DFT results

Crystal  Case  Theory  Remark  Result
gas-phase reaction ReCp(C2H4)(CO)2 → ReCp(CO)2 + C2H4  -  a collision-limit estimate on PBE0-D3(BJ)  not checked against measurements  log10 of an upper bound on the high-pressure rate constant in s⁻¹ (200 °C) -6.3; log10 of an upper bound on the high-pressure rate constant in s⁻¹ (300 °C) -1.9; log10 of an upper bound on the high-pressure rate constant in s⁻¹ (400 °C) 1.1
gas-phase dissociation In(hfac)⁺ → In⁺ + hfac  hfac: hexafluoroacetylacetonato  ωB97M-V//ωB97X-D3(BJ)  not checked against measurements  dissociation energy at 0 K 1.10 eV
reaction Mo((CH3)3CN)2Cl2* + Si* → Mo((CH3)3CN)2Cl* + SiCl* on Mo(110)  -  rev-vdW-DF2  -  Mo-Cl distance in the transition state (breaking bond) 5.08 Å; Cl-Si distance in the transition state (forming bond) 2.25 Å; magnitude of the transition state's imaginary frequency (rigid slab) 68 cm-1; net Bader charge on the adsorbate in the transition state -2.27 e; zero-point correction to the forward barrier -0.06 eV
crystalline germanium (Fd-3m) with 3.4×10²⁰ cm⁻³ of tin impurities occupying 0.781% of the lattice sites  periodic dopants in charge state q = 0, undoped lattice parameters from r2SCAN, w/o SOC, CB edge taken as E_c(L)  HSE06 on r2SCAN geometries  not checked against measurements  number of free carriers per dopant in the host's bands 0.00